First-principles data

LaYMn4Si4 in P4/mmm, Zn substituting for Mn, 1 in 12; DFT (PBEsol); density of states within about 0.4 eV of the Fermi level 0.644 states/eV per atom; spin polarisation near the Fermi level -11.58 %; net spin moment of the cell 18.66 μB; largest spin moment on one atom 2.045 μB
orthorhombic NbMoSSe₃ in Pmm2; r2SCAN+D3(BJ); lattice constant a 3.357 Å; lattice constant b 12.68 Å; lattice constant c 5.807 Å